TASK on r2SCAN+rVV10 geometries gives a shorted capacitor of polar (Pca21) ZrO2 (111) between Ru(0001) electrodes (6 cation planes thick, hcp Ru strained to fit the film, abrupt single-domain model, polarization counted from cubic fluorite, with 1/2 O added for each outermost cation at its top interface, polarized toward the top interface) (remark: not checked against measurements) a shift of the top interface's electron barrier from the stoichiometric interface's of 0.41 eV.

PBEsol on r2SCAN+rVV10 geometries gives a shorted FeCAP made of (001)-oriented Pca21 Hf₀.₅Zr₀.₅O₂ and Mo(110) electrodes (8 cation planes thick, ordered alloy, bcc Mo strained to fit the film, abrupt single-domain model, polarization counted from cubic fluorite, with 1/2 O added for each outermost cation at its top interface, polarized toward the top interface) (remark: not checked against measurements) a shift of the top interface's electron barrier from the stoichiometric interface's of 0.06 eV.

LDA on r2SCAN+rVV10 geometries predicts that a polar o-phase (Pca21) Hf₀.₅Zr₀.₅O₂ (001) layer between two grounded Si-terminated CoSi₂ (001) contacts (8 cation planes thick, ordered alloy, fluorite-type CoSi2 strained to fit the film, abrupt single-domain model, polarization counted from cubic fluorite, with 1 O added for each outermost cation at its top interface, polarized away from the top interface) (remark: not checked against measurements; the electrode is strained by up to 5.1%) has a shift of the top interface's electron barrier from the stoichiometric interface's of -0.08 eV.

PBEsol on r2SCAN+rVV10 geometries gives a shorted MFM stack of RuAl(110)/o-Hf₀.₅Zr₀.₅O₂(001) (Pca21)/RuAl(110) (8 cation planes thick, ordered alloy, CsCl-type RuAl strained to fit the film, abrupt single-domain model, polarization counted from cubic fluorite, with 1/2 O added for each outermost cation at its top interface, polarized toward the top interface) (remark: not checked against measurements) a shift of the top interface's electron barrier from the stoichiometric interface's of -0.01 eV.

RPBE on r2SCAN+rVV10 geometries predicts that (001)-oriented polar orthorhombic Hf₀.₅Zr₀.₅O₂ (space group Pca2_1) between short-circuited titanium-terminated TiN(111) electrodes (8 cation planes thick, ordered alloy, rock-salt TiN strained to fit the film, abrupt single-domain model, polarization counted from cubic fluorite, with 1/2 O removed for each outermost cation at its top interface, polarized toward the top interface) (remark: not checked against measurements; the film became distorted at an interface; the reference film became distorted at an interface) has a shift of the top interface's electron barrier from the stoichiometric interface's of 0.04 eV.

r2SCAN+rVV10 predicts that a shorted FeCAP made of (111)-oriented Pca21 Hf₀.₅Zr₀.₅O₂ and Ru(0001) electrodes (6 cation planes thick, ordered alloy, hcp Ru strained to fit the film, abrupt single-domain model, polarization counted from cubic fluorite, with Mg in place of all the outermost cations and 1 O removed for each outermost cation at its top interface, polarized toward the top interface) (remark: not checked against measurements) has a shift of the top interface's electron barrier from the stoichiometric interface's of 0.23 eV.

TASK on r2SCAN+rVV10 geometries predicts that a P4mm BaTiO₃(001) ferroelectric capacitor with RuO₂-terminated SrRuO₃(001) top and bottom electrodes in short circuit (17 cation planes thick, ending in BaO, cubic perovskite SrRuO3 strained to fit the film, abrupt single-domain model, with La in place of all the outermost cations at its top interface, polarized away from the top interface, reached by spontaneous reversal from the opposite polarity) (remark: not checked against measurements; sensitive to spin; a band edge is near the Fermi level in r2SCAN+rVV10, so carriers may spill into the film; sensitive to spin in the reference capacitor) has a shift of the top interface's electron barrier from the stoichiometric interface's (with the stoichiometric capacitor polarized the opposite way) of 0.07 eV.

RPBE on r2SCAN+rVV10 geometries gives a shorted capacitor of polar (Pca21) Hf0.5Zr0.5O2 (111) between Ir(111) electrodes (6 cation planes thick, ordered alloy, fcc Ir strained to fit the film, abrupt single-domain model, polarization counted from cubic fluorite, with 1 O added for each outermost cation at its top interface, polarized away from the top interface) (remark: not checked against measurements) a shift of the top interface's electron barrier from the stoichiometric interface's of 1.01 eV.

LDA on r2SCAN+rVV10 geometries gives a shorted capacitor of polar (Pca21) ZrO2 (001) between Ti-ended TiN(111) electrodes (8 cation planes thick, rock-salt TiN strained to fit the film, abrupt single-domain model, polarization counted from cubic fluorite, with 1/2 O removed and 1/2 F added for each outermost cation at its top interface, polarized toward the top interface) (remark: not checked against measurements; a band edge is near the Fermi level in r2SCAN+rVV10, so carriers may spill into the film in the reference capacitor; electrons in the film probably pin an interface's barrier in the reference capacitor) a shift of the top interface's electron barrier from the stoichiometric interface's of 0.32 eV.